the Cl-for-O substitution in amorphous In-Zn oxide with 1 In to every 2 Zn (at an O site originally bonded to Zn at 1.95 Å, Zn at 2.03 Å, In at 2.12 Å, In at 2.51 Å) was studied in DD-PBE0 (remark: a learned potential made the glass; not checked against measurements; one site in one model; includes a lasting rearrangement of the glass), where its transition level below conduction band (+1/-1) equals -0.58 eV.
N_O in low-density a-InGaZnO₄ (4.75 g/cm³) (mean over sites) was studied in HSE06 (remark: a learned potential made the glass; not checked against measurements, and a related check on crystals missed; a single hole may be bound too weakly), where its transition level below conduction band (+1/0) equals 1.21 eV, its transition level below conduction band (0/-1) equals 0.73 eV, its transition level above valence band (+1/0) equals 1.40 eV and its transition level above valence band (0/-1) equals 1.87 eV.